Calculated properties

| Crystal | Case | Method | Remark | Result |
|---|---|---|---|---|
| hydroxylated α-Al2O3(0001), with 15.3 bridging OH per nm² | reaction O-H* + Si(NCO)4 → O-Si(NCO)3* + HNCO (first ligand exchange), computational cell spanning 1.37 nm^2 | HSE06-D3(BJ)//r2SCAN+rVV10 | r2SCAN+rVV10 missed its lab check on barriers | activation barrier (from the adsorbed state) 0.77 eV; transition-state energy (relative to the separated reactants) -0.27 eV; reverse barrier (from the adsorbed products) 1.16 eV; overall barrier (largest rise from any state to a later one, desorption included) 0.77 eV |
| adsorbate-free bixbyite Y2O3(111) | etch step *Y + *OH + HBr(g) → *Y-Br + H2O(g) (HBr turning OH into H2O; once the site has reacted with 1 HBr), lateral cell size: 1.94 nm² | rev-vdW-DF2//r2SCAN+rVV10 | not checked against measurements | activation barrier (from the adsorbed state) 0.52 eV; transition-state energy (relative to the separated reactants) 0.20 eV; reverse barrier (from the adsorbed products) 1.07 eV; overall barrier (largest rise from any state to a later one, desorption included) 0.55 eV |
| clean GaN(10-10) | reaction SiH2Cl2(g) → SiH2Cl* + Cl* (dissociative adsorption; SiH2Cl goes to the Ga atom and Cl to the N atom) at two top atoms that face each other across a trough (bare Ga and bare N), 1.32 nm² cell | HSE06-D3(BJ)//r2SCAN+rVV10 | r2SCAN+rVV10 missed its lab check on barriers; a lower path may exist | activation barrier (from the adsorbed state) 2.83 eV; transition-state energy (relative to the separated reactants) 1.97 eV; reverse barrier 1.14 eV; overall barrier (largest rise from any state to a later one) 2.83 eV |
| a-SiO2 with 4.1 surface OH sites per nm² | etch step (*O)SiF3 + HF(g) + iPrOH(g) → *OH + CH3(CH(CH3)(OH))(g) + SiF4(g) (HF breaking the last Si-O back bond, with iPrOH as the proton's relay; once the site has reacted with 2 HF), scission of the 1.60 Å bond at the Si with starting bonds Si-F 1.56, 1.57, 1.57 Å and Si-O 1.60 Å, in-plane cell area 1.45 nm² | HSE06-D3(BJ)//r2SCAN+rVV10 | r2SCAN+rVV10 missed its lab check on barriers; one patch of a glass that a learned potential made; one site of one small amorphous model; the products lie above the transition state; the saddle covers only part of the step; the surface is metastable, as it has a lower form | activation barrier (from the adsorbed state) 0.37 eV; transition-state energy (relative to the separated reactants) -0.92 eV; overall barrier (largest rise from any state to a later one, desorption included) 1.15 eV |
| clean InP(111)A-2×2 | reaction SiH4(g) → SiH3* + H* (dissociative adsorption; SiH3 goes to the P atom and H to the In atom) at two bonded surface atoms (bare In and bare P), 1.80 nm² cell | r2SCAN+rVV10 | this method missed its lab check on barriers | activation barrier (from the adsorbed state) 1.01 eV; transition-state energy (relative to the separated reactants) 0.76 eV; reverse barrier 0.86 eV; overall barrier (largest rise from any state to a later one) 1.01 eV |
| amorphous ZrF4 | ligand transfer F* + SiHCl(CH3)2 → Cl* + SiHF(CH3)2, which hands Cl to a top Zr atom (originally bonded to 6 F), 1.39 nm² cell | rev-vdW-DF2//r2SCAN+rVV10 | r2SCAN+rVV10 missed its lab check on barriers; one site of one small amorphous model | activation barrier (from the adsorbed state) 0.71 eV; transition-state energy (relative to the separated reactants) 0.15 eV; reverse barrier (from the adsorbed products) 0.80 eV; overall barrier (largest rise from any state to a later one, desorption included) 0.71 eV |
| (100)-oriented silicon (2×1 surface, 1 NH2 + 1 H on each dimer, all NH2 on one side of the dimer row) | etch step (*Si)2(*SiH)Si(NH2) + HBr(g) → (*Si)2(*SiH)SiBr + NH3(g) (HBr replacing NH2), lateral cell size: 1.18 nm² | RPBE//r2SCAN+rVV10 | r2SCAN+rVV10 missed its lab check on barriers; a higher saddle may lie on the way; a lower path may exist; the saddle covers only a later part of the step | activation barrier (from the adsorbed state) 0.53 eV; transition-state energy (relative to the separated reactants) 0.04 eV |
| NH2/NH-terminated β-Si3N4(0001) (6.0 and 6.0 nm⁻², respectively) | reaction N-H* + SiMe2Cl2 → N-SiMe2Cl* + HCl (first ligand exchange), computational cell spanning 1.50 nm^2 | HSE06-D3(BJ)//r2SCAN+rVV10 with a ωB97M-V cluster correction | r2SCAN+rVV10 missed its lab check on barriers | activation barrier (from the adsorbed state) 0.68 eV; transition-state energy (relative to the separated reactants) 0.17 eV |
| Ge(111) surface with each topmost Ge atom bonded to one H atom | etch step (*Ge)2Ge(OH)2 + HF(g) → (*Ge)GeF(OH)2 + *GeH (HF breaking the Ge-Ge back bond; once the site has reacted with 1 H2O), lateral cell size: 1.25 nm² | HSE06-D3(BJ)//r2SCAN+rVV10 | r2SCAN+rVV10 missed its lab check on barriers; a higher saddle may lie on the way | activation barrier (from the adsorbed state) 1.96 eV; transition-state energy (relative to the separated reactants) 1.38 eV; reverse barrier 1.34 eV |
| Ge(001) surface with a 2×1 surface unit cell and H termination | reaction Si3H8(g) + H* → SiH3* + Si2H6(g) (exchange with a surface group; the two bonds swap partners) at a surface Sn atom next to Ge, 2.56 nm² simulation cell | ωB97M-V//r2SCAN+rVV10 | not checked against measurements | activation barrier (from the adsorbed state) 2.12 eV; transition-state energy (relative to the separated reactants) 1.52 eV; reverse barrier (from the adsorbed products) 2.37 eV; overall barrier (largest rise from any state to a later one, desorption included) 2.12 eV |
| Si0.5Ge0.5(100)-(2×1), with one H on each dimer atom | etch step (*Ge)2(*SiH)Ge• + SF6(g) → (*Ge)2(*SiH)GeF + SF5(g) (the dangling bond taking F from SF6), 1.22 nm² cell | r2SCAN+rVV10 | this method missed its lab check on barriers; one random arrangement of the alloy; semilocal DFT tends to lower or remove radicals' barriers | activation barrier (from the adsorbed state) 0.44 eV; transition-state energy (relative to the separated reactants) 0.19 eV; reverse barrier (from the adsorbed products) 1.14 eV; overall barrier (largest rise from any state to a later one, desorption included) 0.44 eV |
| m-ZrO2(-111), clean surface | ligand transfer O* + COCl2 → O-COCl* + Cl*, which hands Cl to a top Zr atom (originally bonded to 6 O), in-plane supercell area: 1.33 nm2 | r2SCAN+rVV10 | not checked against measurements; a lower path may exist | activation barrier (from the adsorbed state) 0.18 eV; transition-state energy (relative to the separated reactants) -0.70 eV; reverse barrier 2.24 eV; overall barrier (largest rise from any state to a later one) 0.18 eV |
| clean Ni(111) surface | etch step ClF3(g) → Cl (on 3 Ni) + 3 F (each on 3 Ni) (ClF3 breaking its Cl-F bond), in-plane supercell area: 0.83 nm2 | r2SCAN+rVV10 | not checked against measurements; no saddle was found | activation barrier (from the start of the path) 0.00 eV |
| a-ZnSnO3 | reaction Sn-O + H2O → Sn-OH + H-O of one molecule with one Sn-O bond, single 2.02 Å bond chosen for low ETS, 5 O around the attacked Sn, 1 Zn and 2 Sn around the leaving O, whose other bonds make 117° and 141° with this one | r2SCAN+rVV10 | barely checked against measurements; a learned potential made the glass; other bonds change too; probably about 0.2 eV too low, to judge by coupled cluster on molecules; the search is unsure in glasses with a metal; includes the molecule's move from another atom, where it may react more easily | activation barrier (from the molecule's lowest state beside the bond) 0.44 eV |
| hydroxylated β-Ga2O3(010), with 5.8 terminal OH and 5.8 bridging OH per nm² | reaction O-H* + Ta(NMe2)5 → O-Ta(NMe2)4* + HNMe2 (first ligand exchange), 1.37 nm² cell | ωB97M-V//r2SCAN+rVV10 | r2SCAN+rVV10 missed its lab check on barriers | activation barrier (from the adsorbed state) 0.48 eV; transition-state energy (relative to the separated reactants) -0.71 eV |
| amorphous Si2N2O surface with 1.7 NH2/nm², 3.4 OH/nm² and 3.4 NH/nm² | etch step (*NH)2(*O)Si(OH) + HF(g) + NH3(g) → (*NH)(*O)SiF(OH) + *NH2 + NH3(g) (HF breaking the Si-N back bond, with NH3 as the proton's relay), Si center, neighbors before reaction O (1.62 Å), O (1.66 Å), N (1.70 Å) and N (1.73 Å), scission of the 1.73 Å bond, 1.18 nm² cell | rev-vdW-DF2//r2SCAN+rVV10 | r2SCAN+rVV10 missed its lab check on barriers; a higher saddle may lie on the way; a proton is already shared or passed in the adsorbed state; its edge-sharing tetrahedra may be unusually reactive; one patch of a glass that a learned potential made; one site of one small amorphous model; the surface is metastable, as it has a lower form | activation barrier (from the adsorbed state) 1.19 eV |
| hydroxylated monoclinic HfO2(-111), with 2.3 terminal OH and 2.3 bridging OH per nm² | reaction O-H* + SiH3Cl → O-SiH3* + HCl (first ligand exchange), computational cell spanning 1.31 nm^2 | r2SCAN+rVV10 | this method missed its lab check on barriers; a higher saddle may lie on the way; a lower path may exist; other bonds change too | activation barrier (from the adsorbed state) 1.50 eV; transition-state energy (relative to the separated reactants) 0.04 eV; reverse barrier (from an intermediate) 1.92 eV; overall barrier (largest rise from any state to a later one, desorption included) 1.71 eV |
| otherwise unpassivated InN(11-20) surface | reaction C2H5* + H* → C2H6(g) (recombinative desorption) at two bonded surface atoms (In-C2H5 and N-H), 1.40 nm² simulation cell | rev-vdW-DF2//r2SCAN+rVV10 | r2SCAN+rVV10 missed its lab check on barriers | activation barrier 1.69 eV; reverse barrier (from an intermediate) 1.51 eV |
| fivefold-coordinated site on the α-AlF3 (01-12) surface | ligand transfer F* + HCl → Cl* + HF, which hands Cl to a top Al atom (originally bonded to 5 F), in-plane supercell area: 1.92 nm2 | r2SCAN+rVV10 | this method missed its lab check on barriers; no saddle was found; the ligand ends on another atom | activation barrier (from the adsorbed state) 1.47 eV |
| adsorbate-free InAs(110) | reaction CBr4(g) → CBr3* + Br* (dissociative adsorption; CBr3 goes to the In atom and Br to the As atom) at two bonded surface atoms (bare In and bare As), 1.57 nm² simulation cell | r2SCAN+rVV10 | this method missed its lab check on barriers; other bonds change too; the saddle may be that of another motion | activation barrier (from an intermediate) 0.80 eV; transition-state energy (relative to the separated reactants) -0.29 eV; reverse barrier (from an intermediate) 0.97 eV |
| InF3(01-12) slab | ligand transfer F* + AlCl(CH3)2 → CH3* + AlFCl(CH3), which hands CH3 to a top In atom (originally bonded to 6 F; already with 1 CH3 in place of as many F), in-plane supercell area: 1.17 nm2 | RPBE//r2SCAN+rVV10 | r2SCAN+rVV10 missed its lab check on barriers; a higher saddle may lie on the way; a lower path may exist; the barrier may be largely the molecule's release from another site | activation barrier (from the adsorbed state) 3.26 eV; transition-state energy (relative to the separated reactants) 2.06 eV |
| hydroxylated bixbyite In2O3(111) bearing 3.4 bridging OH groups per nm² | reaction O-H* + SiH2Cl2 → O-SiH2Cl* + HCl (first ligand exchange), computational cell spanning 1.78 nm^2 | rev-vdW-DF2//r2SCAN+rVV10 | r2SCAN+rVV10 missed its lab check on barriers; a higher saddle may lie on the way; the saddle covers only part of the step | activation barrier (from the adsorbed state) 0.86 eV; transition-state energy (relative to the separated reactants) -0.56 eV |
| H-terminated (110) face of diamond | reaction Cl(g) + H* → HCl(g) (abstraction by a radical) at a surface C atom, 1.07 nm² simulation cell | r2SCAN+rVV10 | this method missed its lab check on barriers; no saddle was found; the surface has already gained unpaired spins | activation barrier (from the adsorbed state) 0.87 eV |